Crystal, Space group, Case, Theory, Result
LaCoO2Se, Pmm2, -, r²SCAN, mean density of states in a window of roughly ±0.2 eV centred on EF 0.447 states/eV per atom
ordered W0.75Mo0.25Se1.5Te0.5, Pmm2, shear strain of +3.6% between the [010] and [001] directions, PBE+D3(BJ), calculated Eg 0.75 eV
matlockite-type CaFI, P4/nmm, -, PBE, formation energy per atom -2.84 eV per atom
ordered In0.2Ga0.8P0.6Sb0.4, Cm, -, PBEsol, D_calc 5.007 g/cm3; nearest-neighbor distance averaged over all atoms 2.435 Å; unit-cell edge length a 13.52 Å; lattice parameter b 4.095 Å; cell length c 10.02 Å; angle between the a and c axes of the conventional cell 119.3 °